Within HISS, O-deficient site (V_O) with added N close to the a-SiO2/a-InGaZnO4 interface (2.2 Å into the a-InGaZnO4 from interface 1) (remark: one site in one model; a metastable level in HSE06; the same calculation in HSE06 missed its lab check) is found to have an E(0/-1) − E_V, with E_V of amorphous InGaZnO4 of 2.33 eV.
Within DFT-r2SCAN, O-deficient site (V_O) with added N close to the a-Al2O3/a-InGaZnO4 interface (2.0 Å into the a-Al2O3 from interface 2) (remark: one site in one model; the glass itself may hold the carrier; its depth differs with its charge; the same calculation in HSE06 missed its lab check) is found to have an E(+2/+1) − E_V, with E_V of amorphous InGaZnO4 of 0.44 eV and an E(+1/0) − E_V, with E_V of amorphous InGaZnO4 of 0.92 eV.